Simulation summary

- Sn6V6Hf (space group P6/mmm), (10-11) face, 12.4-Å-thick slab: DFT-PBEsol γ_surf 1.60 J/m2
- Zr4SnC2Se (space group P-6m2), (11-20) surface, 8.5 Å film: DFT (r2SCAN) γ_surf 1.97 J/m2
- AlScN2 (space group P4/nmm), (110) face, 10.8-Å-thick slab: PET-MAD-S 1.6 (machine-learned potential) γ_surf 1.15 J/m2
- Ag2TeS3 (space group Cc), (010) surface, 5.7 Å film: DFT (r2SCAN) γ_surf 0.22 J/m2
- NbHf4N4 (space group I4/m), (001) face, 4.5-Å-thick slab: r2SCAN+rVV10 (remark: doubtful: it includes the strain energy of another functional's geometry) γ_surf 2.11 J/m2
- AgAuSc (space group P4/mmm), (110) face, 9.9-Å-thick slab: r2SCAN+SOC (remark: doubtful: it includes the strain energy of another functional's geometry) γ_surf 1.21 J/m2
- Y2ScTe2 (space group P4/mbm), (100) surface, 12.0 Å film: MACE-MPA-0 (machine-learned potential) γ_surf 0.86 J/m2
- PbFrCO3F (space group P-6m2), (11-20) face, 5.4-Å-thick slab: PET-MAD-S 1.6 (machine-learned potential) γ_surf 0.21 J/m2
- Cr2B (space group I4/mcm), (100) face, 7.6-Å-thick slab: DFT-PBEsol γ_surf 4.70 J/m2
- AlB2N2P (space group I-4m2), (100) face, 7.4-Å-thick slab: PET-OMat-S (machine-learned potential) γ_surf 1.37 J/m2
- monoclinic NbAlO4, (110) face, 3.6-Å-thick slab: DFT (r2SCAN) γ_surf 0.87 J/m2
- InK3Br4 (space group I4/mmm), (100) face, 9.8-Å-thick slab: r2SCAN+D3(BJ)-ATM γ_surf 0.17 J/m2